Calculations on PbSnTe2 in P4/mmm, no. 123 (ion: Pb, by: vacancy, directions: 1) with a search for hops corrected in HSE06 (with a learned potential, which alone relaxed some or all structures) yield a V_Pb hopping barrier E_mig for the easiest percolating pathway at the HSE06 level of 1.25 eV.